Calculated properties

With GGA-PBEsol, we obtain for the (101) surface of BeTa2 in I4/mcm (5.6 Å film) a mean density of states in a window of roughly ±0.2 eV centred on EF of 1.145 states/eV per atom.

With GGA-PBEsol, we obtain for Al₄CoRu in R3̄m a mean density of states in a window of roughly ±0.2 eV centred on EF of 0.513 states/eV per atom.

Calculations on a 2D sheet of Mo₂W₂S₅Se₃ in Cm (2 layers) with DFT-LDA (remark: doubtful) yield an IP of 5.25 eV.

Calculations on a 2D sheet of BiSbSe₂Te in R3m (2 layers) with optB88-vdW yield an EA of 4.89 eV.